Calculated properties

single Si vacancy in the near-interface region of Al₂O₃ on (001)-oriented Si, 1.8 Å into the Si from interface 2, the lower (001) face of Si against Al2O3, at a site bonded to 4 Si, Fermi level at the VBM of Si, against Si / r2SCAN meta-GGA (remark: one site in one model; includes a wider rearrangement of the stack; not checked against measurements) / ΔHf (q = +1): 2.83 eV
Al(C2H5)2Cp adsorbed on Al/Cu-terminated θ-CuAl2(101) / optB88-vdW//rev-vdW-DF2 (remark: the same calculation in rev-vdW-DF2 missed its lab check) / formation energy (against Al(C2H5)2Cp(g)): -1.44 eV / formation energy, ΔE_form, using solid Al, CH₄ gas and H₂ gas as references: 6.98 eV
IrO(MeCp) adsorbed on Ir(100) / rev-vdW-DF2 (remark: this method missed its lab check; an adsorbate's ring lies on the surface, and has nearly left its metal) / E_form using solid Ir and CH₄, H₂O and H₂ gases as references: 4.87 eV
CCHCHCC/CoAl(110) adsorption system (Al/Co-terminated, 13.2 Al/nm² preadsorbed), 0.91 nm² cell / rev-vdW-DF2 (remark: this method missed its lab check on clean surfaces) / ΔE_form (ref. CH₄(g) and H₂(g)): 6.70 eV
CH₃CH₂O on Ru(0001) with 2.9 preadsorbed PF₃ per nm², 1.02 nm² cell / r²SCAN+rVV10//rev-vdW-DF2 (remark: the same calculation in rev-vdW-DF2 missed its lab check on clean surfaces) / ΔE_form with CH₄, H₂O and H₂ gases as the energy reference: 0.68 eV / adsorption energy difference from the bare surface (positive if weaker): -0.04 eV
F_O in amorphous In-Ga-Zn-O (In:Ga:Zn = 2:1:2), mean over sites, Fermi level at the conduction band minimum, against ½F2 and ½O2 / DD-PBE0 (remark: a learned potential made the glass; not checked against measurements; some sites trap no further electrons; some of its traps are shallow in r2SCAN, and may ionise in a larger cell) / charged-state formation energy (q = -1): 0.55 eV
Rh(100) with adsorbed CC(O)CHCO / RPBE//rev-vdW-DF2 (remark: the same calculation in rev-vdW-DF2 missed its lab check) / ΔE_form with CH₄, H₂O and H₂ gases as the energy reference: 6.75 eV
Al(dmap)(CH3) adsorbed on Al/Cu-terminated η2-CuAl(001) (axes b < c < a), dmap: 1-dimethylamino-2-propoxide / rev-vdW-DF2 (remark: this method missed its lab check) / E_f [Al(s)/CH₄(g)/H₂O(g)/NH₃(g)/H₂(g) references]: 2.10 eV
Al(CH₃)₂ adsorbed on a RuAl(100) slab, Al-terminated and precovered with 3.1 Cp per nm², 1.61 nm² cell / RPBE//rev-vdW-DF2 (remark: the same calculation in rev-vdW-DF2 missed its lab check on clean surfaces; an adsorbed state may be short-lived) / formation energy, ΔE_form, using solid Al, CH₄ gas and H₂ gas as references: 1.73 eV
CH₃CC adsorbed on the Al-terminated Ni₂Al₃(101̄1) surface / r²SCAN+rVV10//rev-vdW-DF2 (remark: the same calculation in rev-vdW-DF2 missed its lab check) / ΔE_form (ref. CH₄(g) and H₂(g)): 3.40 eV
adsorbed CH₃O on the Al-terminated ZrAl₃(110) slab in the D0₂₃ structure / r²SCAN+rVV10//rev-vdW-DF2 (remark: the same calculation in rev-vdW-DF2 missed its lab check) / ΔE_form with CH₄, H₂O and H₂ gases as the energy reference: -0.65 eV
interstitial H near the interface of SiO2 on the polar faces of Al0.25Ga0.75N, 1.0 Å into the amorphous SiO2 from interface 1, the metal face, (0001), of Al0.25Ga0.75N against SiO2, bonded to 1 O at charge +1, bonded to 1 Ga at charge -1, Fermi level at the VBM of Al0.25Ga0.75N, against H2 molecules / HISS (remark: one site in one model; not checked against measurements) / ΔHf (q = +1): -3.44 eV / ΔHf (q = -1): 3.05 eV
oxygen interstitial near the heterointerface of an amorphous Al₂O₃ film on amorphous InGaZnO₄, 5.0 Å into the amorphous Al2O3 from interface 2, bonded to 2 Al + 1 O at charge 0, bonded to 3 Al at charge -2, Fermi level at the VBM of amorphous InGaZnO4, against O2 molecules / HSE06 hybrid DFT (remark: one site in one model; its depth differs with its charge; not checked against measurements) / ΔHf (q = -2): 5.04 eV
SiH₃ on tetragonal MoSi₂(112), Si-terminated, precovered with (CH₃)₃CN (2.4 nm⁻²), 1.65 nm² cell / RPBE//rev-vdW-DF2 (remark: the same calculation in rev-vdW-DF2 missed its lab check on clean surfaces) / ΔE_form (ref. SiH₄(g) and H₂(g)): 0.28 eV
OH adsorbed on Mo(110) precovered with 7.1 CO per nm², 1.12 nm² cell / r²SCAN+rVV10//rev-vdW-DF2 (remark: the same calculation in rev-vdW-DF2 missed its lab check on clean surfaces) / ΔE_form (ref. H₂O(g) and H₂(g)): -1.63 eV / adsorption energy difference from the bare surface (positive if weaker): -0.07 eV
C on Si's site near the interface of Al2O3 on 4H-SiC(0001), 1.0 Å into the 4H-SiC from interface 1, the Si face, (0001), of 4H-SiC against Al2O3, at a site bonded to 3 C + 1 O, Fermi level at the VBM of 4H-SiC, against graphite and Si / r2SCAN meta-GGA (remark: one site in one model; includes a wider rearrangement of the stack; not converged with the cell's size; an unsure charge correction; not checked against measurements) / ΔHf (q = -2): 8.48 eV
CH₂CN surface species on NiSi(010) with Ni and Si in the outermost layer (axis lengths b < a < c) / rev-vdW-DF2 (remark: this method missed its lab check) / ΔE_form with CH₄, NH₃ and H₂ gases as the energy reference: 2.27 eV
Me-amd adsorbed on Si-terminated NiSi2(111) precovered with 15.6 Si per nm², 1.15 nm² cell, Me-amd: N,N'-dimethylacetamidinate / RPBE//rev-vdW-DF2 (remark: the same calculation in rev-vdW-DF2 missed its lab check on clean surfaces; the surface itself rearranges; the layer rearranges into a lower form than its reference) / ΔE_form with CH₄, NH₃ and H₂ gases as the energy reference: 4.59 eV
N on O's site near the interface of Al2O3 on GaN(0001), 1.8 Å into the amorphous Al2O3 from interface 2, the N face, (000-1), of GaN against Al2O3, at a site bonded to 3 Al, Fermi level at the VBM of GaN, against N2 molecules and O2 molecules / HISS (remark: one site in one model; includes a wider rearrangement of the stack; not checked against measurements) / ΔHf (q = +3): 3.62 eV / ΔHf (q = +2): 3.45 eV
interstitial O near the interface of SiO2 on the polar faces of 4H-SiC, 2.2 Å into the 4H-SiC from interface 2, the C face, (000-1), of 4H-SiC against SiO2, bonded to 3 Si at charge +2, bonded to 1 C + 2 Si at charge -2, Fermi level at the VBM of 4H-SiC, against O2 molecules / HISS (remark: one site in one model; not checked against measurements) / ΔHf (q = 0): -0.41 eV
O vacancy near the interface of Hf₀.₅Zr₀.₅O₂ on SiO₂ on Si(001), 1.0 Å into the amorphous SiO2 from interface 4, the lower (001) face of Si against SiO2, at a site bonded to 2 Si, Fermi level at the VBM of Si, against O2 molecules / r2SCAN meta-GGA (remark: one site in one model; not checked against measurements) / ΔHf (q = +1): 6.42 eV / ΔHf (q = 0): 5.05 eV
interstitially incorporated H close to where an amorphous HfO₂ film meets a single layer of WS₂, 6.0 Å into the amorphous HfO2 from interface 1, bonded to 1 O at charge +1, bonded to 2 Hf at charge -1, Fermi level at the VBM of monolayer WS2, against H2 molecules / HISS (remark: one site in one model; not converged with the cell's size; its depth differs with its charge; not checked against measurements) / ΔHf (q = +1): -2.35 eV